DFT results

an SnS-type monolayer of SiGeS2 (Si and S above, Ge and S below), in a form that is relaxed from a start with the two planes slid opposite ways, and the metals close together between the chalcogens, on the polar form's lattice by DFT-LDA (remark: not checked against measurements; the gap closes away from the polar form, so it's sensitive to the k-mesh) -> energy relative to the polar form -397.22 meV per 4-atom cell
an SnS-type monolayer of PbSnSeTe (Sn and Se above, Pb and Te below), in a form with no polar shift, on its own relaxed lattice by DFT-LDA (remark: not checked against measurements) -> energy relative to the polar form 26.00 meV per 4-atom cell
single SnSe sheet adopting the SnS crystal structure, at -2% biaxial strain, in a form that is relaxed from a start with the two planes slid opposite ways, and the metals close together between the chalcogens, on the polar form's lattice by r²SCAN+rVV10 (remark: not checked against measurements) -> energy relative to the polar form 234.88 meV per 4-atom cell
an SnS-type monolayer of SiTe, in a form that is relaxed from a start with the two planes slid opposite ways, and the metals close together between the chalcogens, on the polar form's lattice by r²SCAN+rVV10 (remark: not checked against measurements; the gap closes away from the polar form, so it's sensitive to the k-mesh; the gap closes, so it's sensitive to the k-mesh) -> energy relative to the polar form -595.45 meV per 4-atom cell
one-monolayer-thick SnS nanosheet adopting the SnS structure type, at +2% biaxial strain, in a form that is relaxed from a start with the two planes slid opposite ways, and the metals close together between the chalcogens, on the polar form's lattice by r²SCAN+rVV10 (remark: not checked against measurements) -> energy relative to the polar form 337.21 meV per 4-atom cell
monolayer PbGeSSe adopting the SnS structure, with Ge and S located above Pb and Se, in a form that is relaxed from a start with the two planes slid opposite ways, and the metals close together between the chalcogens, on the polar form's lattice by DFT (PBEsol) (remark: not checked against measurements) -> energy relative to the polar form 192.57 meV per 4-atom cell
one monolayer of Ge₂STe in the SnS structure type, oriented with Ge,S above and Ge,Te below, in a form with the cell's two metals shifted opposite ways, on the polar form's lattice by r2SCAN meta-GGA (remark: not checked against measurements; the gap closes away from the polar form, so it's sensitive to the k-mesh) -> energy relative to the polar form 211.25 meV per 4-atom cell
monolayer SnGeSeTe adopting the SnS structure, with Ge and Te located above Sn and Se, zero polar displacement, clamped to the polar-phase cell by DFT-LDA (remark: not checked against measurements) -> energy relative to the polar form 2.44 meV per 4-atom cell
one monolayer of Pb₂SeTe in the SnS structure type, oriented with Pb,Se above and Pb,Te below, zero polar displacement, clamped to the polar-phase cell by DFT (PBEsol) (remark: not checked against measurements) -> energy relative to the polar form 0.54 meV per 4-atom cell
monolayer SnSiSeTe adopting the SnS structure, with Si and Se located above Sn and Te, polar distortion along zigzag, clamped to the polar-phase lattice constants by DFT-LDA (remark: not checked against measurements; the gap closes away from the polar form, so it's sensitive to the k-mesh) -> energy relative to the polar form 213.21 meV per 4-atom cell
monolayer SiGeSeTe adopting the SnS structure, with Si and Te located above Ge and Se, paraelectric reference structure, own optimized lattice constants by DFT-LDA (remark: not checked against measurements; the gap closes, so it's sensitive to the k-mesh) -> energy relative to the polar form 20.61 meV per 4-atom cell
Janus monolayer of SnS-type SnGeS₂ with the GeS half above and the SnS half below, in a form that is relaxed from a start with the two planes slid opposite ways, and the metals close together between the chalcogens, on the polar form's lattice by r2SCAN meta-GGA (remark: not checked against measurements) -> energy relative to the polar form 122.88 meV per 4-atom cell